Simulation summary

| formula | case | method | remark | C_Q (e²qQ/h) of ²H [MHz] | asymmetry parameter of the nuclear quadrupole interaction |
|---|---|---|---|---|---|
| amorphous In-Ga-Zn oxide (In:Ga:Zn = 2:3:1) | H atom (neighbours In at 1.98 Å (which has 5 O), In at 2.13 Å (4 O), In at 2.40 Å (4 O); nearest O at 2.59 and 2.71 Å) at an O vacancy holding one H (charge +1; as H on metal; the missing O was bonded to 3 In; nearest metals In at 2.0 Å, In at 2.1 Å, In at 2.4 Å, Ga at 3.1 Å and Zn at 3.3 Å) | r2SCAN | such values missed their lab check, which had only other elements; a learned potential made the glass | -0.025 | 0.37 |
| a-GaZnO (Ga:Zn = 1:1) | H atom (neighbours Ga at 1.71 Å (which has 3 O), Ga at 1.80 Å (3 O); nearest O at 2.77 and 2.83 Å) at an O vacancy holding two H (charge +2; as one H on metal and a hydroxyl; the missing O was bonded to 2 Ga and 1 Zn; nearest metals Ga at 1.9 Å, Ga at 1.9 Å, Ga at 3.5 Å, Zn at 3.8 Å and Ga at 3.8 Å) | r2SCAN | such values missed their lab check, which had only other elements; a learned potential made the glass; includes a lasting rearrangement of the glass | 0.066 | 0.26 |